DFT results

r²SCAN gives MnCo₄Al₅ intermetallic (P4/mmm) an average volume per atom of 12 Å³/atom.